| compound | space group | system | method | remark | result |
|---|---|---|---|---|---|
| 4H-carborundum | - | F incorporated on the C sublattice next to a C vacancy (F_C–V_C), h and k C sites, moment 0 μB for q = +1 and 1 μB for q = 0, metastable structure for q = 0 | DFT (r2SCAN) | it has rearranged away from the named sites; such barriers missed their lab check, and real ones can be far lower | Marcus capture barrier (electron capture at charge +1) 0.03 eV; classical capture barrier from the configuration-coordinate curves (hole capture at charge 0) 1.77 eV; Marcus capture barrier (hole capture at charge 0) 1.24 eV |
| reconstructed, fluorinated rutile TiO2(110) surface with both terminal and bridging F, in which 5.2 O per nm² have each been replaced by 2 F | - | removal of one surface atom as TiF4(g), 1.15 nm² surface cell | HSE06//r2SCAN+rVV10 | not checked against measurements; a rebuilt layer, which a real surface needn't reach; an upper bound; sensitive to the slab's thickness | removal energy (at the easiest site found, with any ligands taken from the surface) 1.83 eV |
| alpha-aluminium oxide | - | interstitial Rh atom (Rh_i), charge 0, spin 1/2, about C1 symmetry, nucleus: Rh with 5 O at 2.03 to 2.41 Å and 1 Al at 2.16 Å, part of the defect and with the most spin | hybrid DFT (HSE06) | transition-metal guests' couplings missed their lab check; the orbital term is left out, and may be large | principal ¹⁰³Rh hyperfine value (smallest in size) 70.3 MHz; principal ¹⁰³Rh hyperfine value (middle in size) 84.0 MHz; principal ¹⁰³Rh hyperfine value (largest in size) 153 MHz; core-polarization part of the isotropic ¹⁰³Rh hyperfine coupling 16.1 MHz |
| MgCp2 adsorbed on amorphous HfO2 with 6.7 F per nm² | - | molecular adsorption, coverage 0.84 nm⁻² | r2SCAN+rVV10 | partly dissociated, with a bond stretched by over 18%; one small patch, and a learned potential made the glass; the surface is metastable, as it has a lower form; a bond of the surface opens | shortest bond from adsorbate C to surface Hf 2.44 Å; shortest bond from adsorbate Mg to surface F 2.01 Å; largest change in Mg-C bond length on adsorption 1.073 Å; largest change in C-C bond length on adsorption -0.039 Å; largest change in C-H bond length on adsorption 0.010 Å |
| reaction HF* → F* + H* on Al/Cu-terminated θ-CuAl2(101) | - | - | harmonic transition-state theory on optB88-vdW//rev-vdW-DF2 | the same calculation in rev-vdW-DF2 missed its lab check on barriers | log10 of the forward rate constant in s⁻¹ (200 °C) 12.5; log10 of the forward rate constant in s⁻¹ (300 °C) 12.4; log10 of the forward rate constant in s⁻¹ (400 °C) 12.2; log10 of the backward rate constant in s⁻¹ (300 °C, per site at unit coverages) -1.5; log10 of the reaction probability per collision from the gas (300 °C) -0.1 |
| cassiterite (tin(IV) oxide) | - | Mn incorporated on the Sn sublattice (Mn_Sn), charge 0, spin 3/2, about D2h symmetry, nucleus: Mn with 6 O at 1.94 to 1.96 Å, part of the defect and with the most spin | r2SCAN on HSE06 geometries | transition-metal guests' couplings missed their lab check; the orbital term is left out, and may be large | isotropic ⁵⁵Mn hyperfine coupling a -112 MHz; axial ⁵⁵Mn hyperfine coupling b (A∥ = a + 2b) 4.42 MHz |
| rhombohedral barium titanium oxide | - | Ir incorporated on the Ba sublattice (Ir_Ba) | DFT (r2SCAN) | - | distance from the Ir atom to its nearest neighbour, O (charge +1) 1.94 Å; displacement of the Ir atom from the lattice site (charge +1) 1.01 Å; distance from the Ir atom to its nearest neighbour, O (charge -1) 2.05 Å; displacement of the Ir atom from the lattice site (charge -1) 1.64 Å |
| Al3Zr | I4/mmm | free-standing 3.66 nm thick (001) film, D023 structure, 25 atomic layers, both faces Al-terminated and cut 2.14 Å above the next Al/Zr layer, 300 K, current along [010], by projection on atomic spheres | DFT (r2SCAN) | - | share of the ballistic conductance (layer 13 from the top, Al) 1.9 % |
| gas-phase ion-pair formation e⁻ + As(SMe)3 → As(SMe)2⁺ + SMe⁻ + e⁻ | - | - | PBE0-D3(BJ)//ωB97X-D3(BJ) | not checked against measurements | thermochemical threshold energy at 0 K 7.54 eV |
| gas-phase dissociation VO(OEt)3⁻ → VO(OEt)2⁻ + OEt | - | - | ωB97M-V//ωB97X-D3(BJ) | not checked against measurements; a structure keeps a stray imaginary mode | dissociation energy at 0 K 3.73 eV |
| isolated Cr atom adsorbed at the B-type ledge of Pt(111) (triangular microfacet geometry) | - | - | DFT (PBEsol) | the same calculation in r2SCAN+rVV10 missed its lab check on barriers | hopping barrier on the upper terrace 0.175 eV; hopping barrier along the step's foot 0.375 eV; barrier for descending the step by a hop, from its upper edge 0.494 eV; Ehrlich-Schwoebel barrier by a hop (descent saddle less terrace saddle) 0.366 eV; barrier for descending the step by exchange, from its upper edge 0.350 eV; Ehrlich-Schwoebel barrier by exchange (descent saddle less terrace saddle) 0.223 eV |
| a 6-atom Nb cluster on monolayer MoSe2 | - | lowest form found, unreacted with the surface | DFT (PBEsol) | the same calculation in r2SCAN+rVV10 missed its lab check; rests on an intact structure that is metastable against reacting with the surface | energy to split into adsorbed clusters of 4 and 2 atoms 4.78 eV |
| cubic yttrium(III) oxide | - | Ca incorporated on the Y sublattice next to Zr incorporated on the Y sublattice (Ca_Y–Zr_Y), charge +1, spin 1/2, on the Y site with 6 O at a mean 2.28 Å and the Y site with 6 O at a mean 2.28 Å, about C1 symmetry, nucleus: Zr with 6 O at 2.07 to 2.22 Å, part of the defect, 5.59 Å from the atom with the most spin | DD-PBE0 on HSE06 geometries | the isotropic part is numerically unsure by about 3 MHz; the isotropic part lacks core polarization | isotropic ⁹¹Zr hyperfine coupling a 0.11 MHz |
| clean NiAl(110) surface | - | ordered monolayer of the carboxylic acid C8H8O2 (R-COOH → RCOO* + ½ H2, R = benzyl), coverage 3.46 molecules nm⁻², 2 per surface cell | optB88-vdW on rev-vdW-DF2 geometries | not checked against measurements; noisy by about 0.05 eV | work function of the uncoated surface 4.89 eV |
| fluorine-terminated germanium (110) with one Ge-F bond per top-layer atom | - | etch step (*Ge)GeF3 + HF(g) → *GeH + GeF4(g) (HF breaking the last Ge-Ge back bond; once the site has reacted with 2 F2), 1.36 nm² surface cell | HSE06-D3(BJ)//r2SCAN+rVV10 | its k-points omit Γ, so the gap may be too wide; may include the relief of strain in an etched pit; other bonds change too | theoretical gap of the thin slab with its surface states (after the step, with any gaseous product gone) 2.41 eV; highest occupied level of the slab (after the step, with any gaseous product gone, relative to vacuum) -7.83 eV; lowest unoccupied level of the slab (after the step, with any gaseous product gone, relative to vacuum) -5.42 eV |
| A-lanthanum(III) oxide | - | Ge incorporated on the La sublattice next to interstitial O (Ge_La–O_i), charge 0, spin 1/2, about C1 symmetry, nucleus: La with 7 O at 2.37 to 2.67 Å, 2.63 Å from the atom with the most spin | PBEsol on HSE06 geometries | this charge is never the stable one | net spin on the atom (in its Voronoi cell) -0.001 electrons |
| CH3NC(CH3)(O)NCH3(a) → CH3NC(CH3)O(a) + CH3N(a) on the copper (111) surface | - | - | RPBE//rev-vdW-DF2 | - | activation barrier from the adsorbed reactant 0.29 eV |
| clean Si(100)-p(2×2) with buckled dimers | - | C atom (bonded to 3 H and C) of intact adsorbed EtNH2, adsorbed at a surface density of 0.85 × 10¹⁴ per cm² | HSE06 ΔSCF on r2SCAN+rVV10 geometries | not checked against measurements | core-level C 1s binding-energy shift (relative to C bonded to 3 H and C in gaseous EtNH2) 0.24 eV |
| Si vacancy plus 3 H atoms near the interface of Si3N4 on an Si(001) substrate | - | 3.8 Å on the silicon side of interface no. 1 | DFT (r2SCAN) | one site in one model; this method missed its lab check | Si-H bond length (charge state 0) 1.487 Å; harmonic Si-H stretch wavenumber (charge state 0) 2181 cm-1; anharmonic Si-H stretch wavenumber (charge state 0) 2107 cm-1; harmonic Si-D stretch wavenumber (charge state 0) 1569 cm-1; anharmonic Si-D stretch wavenumber (charge state 0) 1531 cm-1 |
| Al2O3 on Al0.25Ga0.75N(0001) | - | Al atom (bonded to 4 O at 1.79 to 1.94 Å and 1 Al at 2.46 Å; 1.5 Å from the defect's centre; 2.4 Å into the amorphous Al2O3 from the interface at the Ga face (0001) of Al0.25Ga0.75N) at an O vacancy (charge 0; 2.7 Å into the amorphous Al2O3 from the interface at the Ga face (0001) of Al0.25Ga0.75N) in a stack | HSE06 ΔSCF | atoms' shifts narrowly missed their lab check; one small model of the interface; the glass has partly ordered; atoms move off their sites; the frozen core made Al's shifts 12% off in test molecules; includes this model's interface dipole | core-level Al 2p binding-energy shift (relative to the mean line inside the Al0.25Ga0.75N without the defect) -0.11 eV |
| Si monovacancy near the interface between Al2O3 and Si(001) | - | on the Si side, 4.6 Å from interface 1 (Al2O3 on the top (001) face of Si), site with 4 Si nearest neighbors | DFT (r2SCAN) | one site in one model; a nearby site is lower; a lower state of another sort isn't counted; includes a wider rearrangement of the stack; not converged with the cell's size; the same calculation in HSE06 missed its lab check | effective correlation energy U (charge +1) 0.20 eV; effective correlation energy U (charge 0) 0.87 eV |
| RhCl3* dissociation to RhCl2* + Cl* on CO/Rh(111) with 9.9 CO species/nm² | - | surface cell area 1.01 nm² | rev-vdW-DF2 | - | Rh-Cl distance in the transition state (breaking bond) 3.10 Å; magnitude of the transition state's imaginary frequency (rigid slab) 31 cm-1; net Bader charge on the adsorbate in the transition state -0.13 e; zero-point correction to the forward barrier -0.03 eV |
| O vacancy with one H inside, in amorphous InWO (cation ratio In:W = 14:1) | - | site-averaged | DFT (r2SCAN) | a learned potential made the glass; not checked against measurements; only 6 of 12 sites gave a value | reaction energy per H of filling the vacancy from H2 gas (negative if favourable) (charge +2 when empty and +1 when filled, Fermi level at the conduction band minimum) 0.42 eV |
| gas-phase In(CH3)3···SiCl(CH3)3 adduct formed prior to ligand exchange to In(CH3)2Cl and Si(CH3)4 | - | multiplicity = 1 | ωB97X-D3(BJ) | - | In-C distance (bond that the reaction breaks) 2.16 Å; In-C Mayer bond order (bond that the reaction breaks) 1.01; Si-Cl distance (bond that the reaction breaks) 2.11 Å; Si-Cl Mayer bond order (bond that the reaction breaks) 0.95; In-Cl distance (bond that the reaction forms) 2.86 Å; In-Cl Mayer bond order (bond that the reaction forms) 0.20 |
| rhombohedral perovskite lanthanum aluminum oxide | - | interstitial H atom next to an interstitial H atom (H_i–H_i), charge 0, Ci symmetry, local vibrational mode: the highest of 5, mainly a stretch of H-H | HSE06 at r2SCAN's lattice | - | harmonic wavenumber 4027 cm-1 |
| amorphous phase of Ru48Si12O40 | - | quenched from the melt | DFT (PBEsol) | its elements have begun to separate, so it may depend on the cell's size; not fully relaxed; a learned potential made the glass | density of states at the Fermi level 0.57 states/(eV atom) |
| the aqueous cleavage of the Si-N bond of Si(OH)3-NHSiH3 (a cluster model of silicon nitride) by H3PO4 | - | 6 further explicit waters, etchant at 1 mol/L, associative path | ωB97M-V/C-PCM//B3LYP-D4 | this method missed its lab check; the change with temperature is unreliable; ωB97M-V's Si-N barriers are far below those from measured etch rates | log10 of the Eyring rate per bond in s⁻¹ (80 °C, 1 mol/L of etchant) 5.0; log10 of the Eyring rate per bond in s⁻¹ (160 °C, 1 mol/L of etchant) 4.4 |
| the gas-phase reaction Si(CH3)2(N(CH3)2)2 + SiH3NHSiH3 → Si(CH3)2(N(CH3)2)(N(SiH3)2) + HN(CH3)2 | - | second reactant: a molecular model of an imide bridge; surface modeled: silicon nitride | ωB97M-V//ωB97X-D3(BJ) | not checked against measurements | Gibbs energy of reaction at 100 °C and 1 bar -17.6 kJ/mol; Gibbs energy of reaction at 200 °C and 1 bar -17.5 kJ/mol; Gibbs energy of reaction at 300 °C and 1 bar -17.4 kJ/mol; Gibbs energy of reaction at 400 °C and 1 bar -17.5 kJ/mol |
| amorphous In-Zn oxide (In:Zn = 2:1) | - | O atom (bonded to 3 In; 3.74 Å from the defect) at interstitial H (charge +1; as a hydroxyl; nearest metals Zn at 2.4 Å, In at 2.6 Å, In at 2.7 Å, In at 2.7 Å and Zn at 3.0 Å) | LAK on r2SCAN geometries | such values missed their lab check; a learned potential made the glass; includes a lasting rearrangement of the glass | quadrupole coupling C_Q of ¹⁷O 4.51 MHz |
| molybdenum (Mo) | Im-3m, cubic | Bi solute atom at the (110) surface, unreconstructed vicinal (5 4 -1) surface, steps along [1-11], terrace width 11.5 Å, one Bi per 8.1 Å of step length, relative to Bi substituting for a surface-layer Mo atom at the terrace center | RPBE on rescaled PBEsol geometries | not checked against measurements | site energy (in place of a step-edge Mo atom) -0.56 eV; site energy (attached to the step as an adatom, with the extra Mo atom at the bulk's energy) -0.60 eV; site energy (as an adatom on the terrace, with the extra Mo atom at the bulk's energy) -0.13 eV |
| gaseous Mo(CO)4(PF3) | - | name: tetracarbonyl(trifluorophosphine)molybdenum | G0W0@ωB97X-D3(BJ)//ωB97X-D3(BJ) | not checked against measurements | binding energy of occupied level 19 (counted from the highest, with levels of like energy grouped) 34.9 eV; binding energy of occupied level 20 (counted from the highest, with levels of like energy grouped) 38.3 eV; binding energy of occupied level 21 (counted from the highest, with levels of like energy grouped) 39.8 eV |
| clean AlAs(001)-c(4×4)β | - | reaction As4(g) → As4* (adsorption of a growth species), 1.28 nm² cell | HSE06-D3(BJ)//r2SCAN+rVV10 | not checked against measurements | adsorption energy (negative if bound) -0.95 eV |